polar o-phase (Pca21) ZrO<sub>2</sub> (010) film with 6 layers of metal ions and vacuum on both sides, c as the polar axis, adsorbate-free 2×1 supercell of area 54 Å² containing 2 Gd_Zr and 1 V_O, dopants in the second cation layer from the surface by r²SCAN+rVV10 (remark: this method missed its lab check; the doped film is only metastable; the doped film is only metastable with the dopants in the middle; includes a rearrangement of a face with the dopants in the middle) => segregation energy from the film's middle (negative if favorable) 0.222 eV per Gd